Simulation summary

Calculations on Fr2TlFeF6 [Fm-3m] with r2SCAN+U yield a mean atomic volume of 20.1 A^3/atom.

With r2SCAN meta-GGA, we obtain for Ni9In2Ga [P4/mmm] a logarithmic derivative of the magnetic moment with respect to volume of 1.25 and an inverse volume compressibility of 181 GPa.

With r2SCAN meta-GGA, we obtain for Ce5Sn3 [P6_3/mcm] a net magnetic moment μ of 1.00 μB/atom.

With r2SCAN+U, we obtain for Pu(SO4)2 [R3] a calculated minimum direct band gap of 1.59 eV and a calculated band gap in the presence of spin-orbit coupling of 1.75 eV.

Calculations on C2H6TeI2 (dimethyltellurium diiodide) [C2/c] with r2SCAN+rVV10 yield an elastic stiffness constant C44 of 4.6 GPa, an elastic stiffness constant C55 of 9.0 GPa, an elastic stiffness constant C66 of 5.9 GPa, an elastic stiffness constant C15 of 2.1 GPa, an elastic stiffness constant C25 of -2.9 GPa and an elastic stiffness constant C35 of 5.1 GPa.

With r2SCAN meta-GGA, we obtain for Au10In3 [P63/m] a density of states at the Fermi energy including spin-orbit interaction of 0.30 per eV per atom.

Calculations on SnGe2As3 [C2/m] with r2SCAN+rVV10 yield a m*_e (∥ layers) of 0.10 mₑ, an electron density-of-states effective mass of 0.11 mₑ, a N_C (300 K) of 9.5e+17 cm⁻³, a CB1–CB2 separation of 0.20 eV, a valence-band hole effective mass of 0.30 mₑ and a hole effective mass parallel to the layers of 0.47 mₑ.

Calculations on Hf2PtCu3 [P4mm] with r2SCAN meta-GGA yield an interband contribution to ε_2 at 0.5 eV of 31, an interband contribution to ε_2 at 0.75 eV of 23, an interband contribution to ε_2 at 1 eV of 25, an interband contribution to ε_2 at 1.25 eV of 16, an interband contribution to ε_2 at 1.5 eV of 16 and an interband contribution to ε_2 at 2 eV of 17.

Calculations on BaRu2Ga2B [P4/mmm] with r2SCAN meta-GGA yield a rigidity modulus of 72.5 GPa, a Young's modulus of 172 GPa, a Poisson's ratio of 0.18, a theoretical density of 7.47 g/cm3, an inverse volume compressibility of 76.2 GPa and a universal anisotropy factor A_U of 1.0.

Calculations on SnVSe4 [C2/m] with r2SCAN+rVV10 yield a heat of formation of -0.57 eV/atom.

With r2SCAN shifted to the HSE06 gap, we obtain for RbAg3Cd(CN)6 [P312] an ordinary-ray index of refraction at a wavelength of 589 nm of 1.73 and a refractive index for 589 nm light polarised parallel to the c-axis of 1.83.

With r2SCAN shifted to the HSE06 gap, we obtain for KBeCrS3 [Cmcm] a calculated absorption edge offset above E_g of 0.10 eV, a direct optical absorption onset E_onset at 10 μm⁻¹ of 2.52 eV, a linear absorption coefficient (direct transitions, 589 nm) of 0.00 per μm and a theoretical maximum power conversion efficiency of a 0.5 μm thick solar cell from direct absorption of 13.1 %.

With r2SCAN meta-GGA, we obtain for ScMgSn [P6_3/mmc] an optical absorption per unit volume of a small spherical particle in water between 400 and 700 nm of 14 μm²/μm³ and an optical absorption per unit volume of a small spherical particle in water between 700 and 1350 nm of 6.0 μm²/μm³.

Calculations on Rb6Ge2O7 [P21/c] with r2SCAN meta-GGA yield an elastic stiffness constant C11 of 58.6 GPa, an elastic stiffness constant C12 of 27.3 GPa, an elastic stiffness constant C13 of 24.7 GPa, an elastic stiffness constant C22 of 69.2 GPa, an elastic stiffness constant C23 of 28.9 GPa and an elastic stiffness constant C33 of 52.7 GPa.

Calculations on ScPt2Cu [Pmmm] with r2SCAN meta-GGA yield a density of states at the Fermi energy including spin-orbit interaction of 0.29 per eV per atom and an E_coh with spin-orbit coupling of 5.40 eV/atom.

Calculations on Y2PtAgGa4 [Amm2] with r2SCAN meta-GGA yield a bulk modulus B of 105 GPa.